Computed values

| formula | symmetry | case | theory | remark | surface energy [J/m²] |
|---|---|---|---|---|---|
| (010) SrBiO2Cl surface | P21/m | 8.4 Å film | DFT (LDA) | doubtful: it includes the strain energy of another functional's geometry | 0.6 |